DFT results

## ZnP2 in Pna21, (100) surface, ending in Zn over P, from the bulk band edges
HSE06 results
electron affinity: 3.2 eV

## C4H10N2O10Zn in C2/c, (100) surface, ending in O over 2 H, from the bulk band edges
r²SCAN+rVV10 results
electron affinity: 3.4 eV

## O4ScTa in Pnc2, no. 30, (010) surface plane, outermost layer O, subsurface O and ScTa, from the bulk band edges
r2SCAN results
electron affinity: 4.8 eV

## F6TiV in Fm-3m, no. 225, (110) surface plane, outermost layer 2 F, subsurface TiVF2, from the bulk band edges
HSE06 results
electron affinity: 4.5 eV

## Bi2Mg6NP in Fm-3m, no. 225, (110) surface plane, outermost layer 2 Mg, subsurface Mg2Bi2PN, from the bulk band edges
r2SCAN results
electron affinity: 3.0 eV

## MgGeSb2 in I-42d, (110) surface, ending in Sb over MgGe, from the bulk band edges
HSE06 results
electron affinity: 3.9 eV

## CdGa4P4S in R3m, no. 160, (01-120) surface plane, outermost layer CdGa4P4, subsurface S, from the bulk band edges
r2SCAN results
electron affinity: 3.6 eV

## CrF4Sr in I4/mcm, no. 140, (100) surface plane, outermost layer 2 F, subsurface SrCr, from the bulk band edges
HSE06 results
electron affinity: 2.0 eV

## O10SrV4 in P-1, no. 2, (01-1) surface plane, outermost layer O (out of VO), subsurface V (out of VO) and O, from the bulk band edges
r²SCAN+U results
electron affinity: 4.4 eV

## ClK3O in Pnma, no. 62, (100) surface plane, outermost layer 2 K, subsurface Cl, from the bulk band edges
HSE06 results
remark: The ionisation energy lies outside the usual range, so it may be wrong
electron affinity: -0.4 eV

## CaMn2P2 in I4/mmm, no. 139, (001) surface plane, outermost layer a half layer of Ca, subsurface P, from the bulk band edges
HSE06 results
electron affinity: 1.5 eV

## AsMnO8Y2 in I-4m2, no. 119, (310) surface plane, outermost layer O, subsurface O, O, YAs and O, from the bulk band edges
r²SCAN+U results
electron affinity: 5.4 eV

## C18La11Mn3 in R-3, no. 148, (0001) surface plane, outermost layer La, subsurface La9Mn3C18, from the bulk band edges
HSE06 results
electron affinity: 2.1 eV

## wurtzite AlSb, (10-10) surface plane, outermost layer AlSb, subsurface AlSb, from the bulk band edges
r²SCAN+rVV10 results
electron affinity: 3.6 eV
experiment: AlSb (zincblende, F-43m): electron affinity = 3.65 eV

## scheelite-type O4SiZr, (101) surface plane, outermost layer O, subsurface Si, O, O and ZrO, from the bulk band edges
r2SCAN results
electron affinity: 3.6 eV

## Li2SnF6 in P42/mnm, (110) surface, ending in F (out of 3 F) over 2 F (out of 3 F) and Li4Sn2F6, from the bulk band edges
HSE06 results
electron affinity: 4.2 eV